DFT results

Compound & Space group & Case & Functional & Remark & Result \\
\hline
ordered Mg$_{0.5}$Cd$_{0.25}$Zn$_{0.25}$O & P4mm & - & DFT (PBEsol) & - & atomic volume 10.6 Å^3/atom \\
PbSnIn$_2$ & I$\bar{4}$2d & - & rev-vdW-DF2 & doubtful: it includes the strain energy of another functional's geometry & E$_f$ 0.10 eV atom⁻¹ \\
Al$_6$Ag & C2/m & - & DFT (PBEsol) & doubtful & average DOS within approximately ±0.4 eV of the Fermi level 0.370 states/eV per atom \\
WTaS$_4$ & P$\bar{6}$m2 & $\mathrm{P_{S}}$ (next to 3 Ta), 1 in 16 & PET-MAD-S 1.6 (machine-learned potential) & doubtful: it includes the strain energy of another functional's geometry & ΔE$_{sub}$ 2.01 eV \\
MgCuO2 & Pmn21 & (100) surface, 6.6 Å film & DFT (PBEsol) & - & theoretical minimum direct band gap 0.604 eV \\
silicon (Si) & - & (1 1 1) slab, 9.4 Å film, hydrogen-capped & DFT (PBE) & - & valence band maximum below the vacuum level 4.84 eV \\
V$_2$CSi & R$\bar{3}$m & (11$\bar{2}$0) slab, 5.7 Å film & PET-OMAD-S (machine-learned potential) & - & surface energy σ 2.74 J/m2 \\
LaSO & Cmce & (1 1 0) slab, 8.0 Å film & DFT (r2SCAN) & - & electron affinity 1.61 eV \\
ordered K$_{1.5}$Na$_{0.5}$CrO$_4$ & P$\bar{3}$m1 & $\mathrm{V_{O}}$[0] (site 2 of 2), 28-atom cell & DFT (PBE) & doubtful & highest spin moment of any atom 1.099 μB \\
WMo2S6 & - & neutral Mo-on-W antisite in a sheet, 36-atom cell & HSE06@PBE & - & theoretical largest eigenvalue gap in the neighborhood of the Fermi level 2.355 eV; theoretical E$_{LUMO}$ − E$_{HOMO}$ 2.355 eV \\
SnSi$_3$CGe$_3$ & Amm2 & - & MACE-MPA-0 (machine-learned potential) & - & G$_{Hill}$ 26.35 GPa; VRH Young's modulus 69.98 GPa; ν (Hill average) 0.328; Vickers hardness predicted by an empirical model 3.979 GPa; longitudinal wave speed c$_L$ in a polycrystal 4.799 km s⁻¹; transverse wave speed c$_T$ in a polycrystalline solid 2.429 km s⁻¹ \\
rhombohedral Sb & R-3m & - & DFT (PBEsol) & doubtful: the k-mesh, or the interpolation on it, may be too coarse & average DOS within approximately ±0.4 eV of the Fermi level 0.179 states/eV per atom \\